At the harmonic transition-state theory on r2SCAN+rVV10//rev-vdW-DF2 level, dissociation of adsorbed SiCl3 into SiCl2* and Cl* on Si-terminated C54 TiSi2(111) (remark: the same calculation in rev-vdW-DF2 missed its lab check on barriers) shows a log10 of the forward rate constant in s⁻¹ (200 °C) of 10.3, a log10 of the forward rate constant in s⁻¹ (300 °C) of 10.7, a log10 of the forward rate constant in s⁻¹ (400 °C) of 11.0 and a log10 of the backward rate constant in s⁻¹ (300 °C, per site at unit coverages) of 11.1.
According to HSE06 ΔSCF on r2SCAN+rVV10 geometries, a surface Hf atom (bonded to 4 O, and to 2 F of the adsorbate; 0.8 Å below the adsorbate-free surface's top heavy atom) beside reacted WF6 (split into F5OW (with O from the slab, on Hf) and F (on Hf)) on bare m-HfO2(001) surface (adsorption density 0.95 nm⁻²) (remark: its lab check passed, but had no case like this; the surface is metastable, as it has a lower form; other products may be lower; less sure for a transition metal in a compound) has a core-level Hf 4f7/2 binding-energy shift (relative to the substrate's own line) of 0.29 eV.
At the transition-state theory on r2SCAN+rVV10 level, the reaction CH3O3S* + H2O → MeSO3H + OH* at a full inhibitor layer of methanesulfonic acid (bound by MeSO3H → CH3SO3* + ½ H2; 6.1 per nm²) on clean (110) facet of W (1.48 nm² supercell, gas pressure 10 Pa) (remark: this method missed its lab check on layers' densities and losses; a higher saddle may lie on the way; a lower path may exist; includes a rearrangement of the surface; the loss may only thin the layer; the top comes before the co-reactant splits) shows a log10 of the net rate per site in s⁻¹, ignoring competing reactions (150 °C) of -10.3, a log10 of the net rate per site in s⁻¹, ignoring competing reactions (250 °C) of -6.0, a log10 of the net rate per site in s⁻¹, ignoring competing reactions (350 °C) of -4.4 and a log10 of the net rate per site in s⁻¹, ignoring competing reactions (450 °C) of -3.7.
According to HSE06 on r2SCAN+rVV10 geometries, tetragonal (P42/nmc) ZrO2 with Ti on 6.25% of the cation sites (stress-free, one quasi-random Zr30Ti2O64 cell) (remark: not checked against measurements) has a theoretical band gap (counting any defect levels) of 5.1 eV.
At the r2SCAN-D4//ωB97X-D3(BJ) level, the gas-phase reaction HF + cyclo[OSiH2OSiH2] → HOSiH2OSiH2F (second reactant: a molecular model of a siloxane ring of two Si; surface modeled: silica) (remark: not checked against measurements) shows a reaction enthalpy at 298 K of -170.3 kJ/mol.
At the r2SCAN with HSE06 band edges level, F at an interstitial site in B4C (Cm, #8) (remark: a lower state may be missing; the host's gap may be too narrow) shows a transition level above valence band (+1/-1) of 2.96 eV and a transition level below conduction band (+1/-1) of 0.83 eV.
According to ωB97M-V//ωB97X-D3(BJ), the gas-phase dissociation AlH2(OMe) → AlH2 + OCH3 (remark: not checked against measurements) has a bond dissociation energy at 0 K of 4.96 eV.
At the r2SCAN+rVV10 level, the reaction [C2H5O]* + HfCl4 → Cl* + [C2H5O]HfCl3 at a full inhibitor layer of ethanol (bound by EtOH → C2H5O* + ½ H2; 5.4 per nm²), less one molecule per cell, on clean (0001) facet of Co (1.47 nm² supercell) (remark: not checked against measurements; other bonds change too; the reference layer relaxed to a lower form) shows a reaction energy (from the separated reactants to the adsorbed products) of -1.84 eV and a reaction energy (from the separated reactants to the separated products) of -0.84 eV.
At the ωB97X-D3(BJ) level, gaseous RuFCl3 (name: trichlorofluororuthenium) (remark: a ground state's spin is unsure) shows a zero-point energy of 0.163 eV, a lowest harmonic wavenumber of 99 cm-1 and a highest harmonic wavenumber of 703 cm-1.
At the r2SCAN level, a Zn atom (bonded to 4 O at 1.94 to 2.06 Å) (the lower in coupling of 2 such) in amorphous In-Zn oxide (In:Zn = 1:5) (defect-free, quenched sample 2) (remark: such values missed their lab check; a learned potential made the glass) shows a quadrupole coupling C_Q of ⁶⁷Zn of 14.9 MHz and a field-gradient asymmetry η of 0.47.
At the r2SCAN with a full core hole level, an O atom (neighbours Zn at 1.93 Å (which has 2 O), Zn at 2.05 Å (4 O), In at 2.14 Å (5 O), In at 2.15 Å (5 O); 3.14 Å from the defect) at an O vacancy (charge 0; the missing O was bonded to 1 In and 3 Zn; nearest metals Zn at 1.5 Å, Zn at 1.7 Å, Zn at 1.8 Å, In at 2.3 Å and Zn at 3.3 Å) in a-InGaZnO (In:Ga:Zn = 1:1:4) (remark: such values missed their lab check; a learned potential made the glass) shows a shift of the onset of the O K-edge absorption (relative to the same atom without the defect) of 0.21 eV and a shift of the centroid of the O K-edge absorption (relative to the same atom without the defect) of 0.13 eV.
At the r2SCAN+rVV10 level, (001)-oriented polar orthorhombic Hf0.5Zr0.5O2 (space group Pca2_1) between short-circuited (110)-oriented aluminum electrodes (8 cation planes thick, ordered alloy, fcc Al strained to fit the film, abrupt single-domain model, polarization counted from cubic fluorite, at the interface that the polarization points toward) (remark: not checked against measurements; the electrode is strained by up to 6.9%; an electrode reconstructed) shows an areal density of contacts from the film's O to the electrode's Al of 10.1 per nm², a shortest length of contacts from the film's O to the electrode's Al of 1.83 Å, a mean length of contacts from the film's O to the electrode's Al of 1.86 Å, an areal density of contacts from the film's Zr to the electrode's Al of 13.9 per nm², a shortest length of contacts from the film's Zr to the electrode's Al of 2.83 Å and a mean length of contacts from the film's Zr to the electrode's Al of 3.06 Å.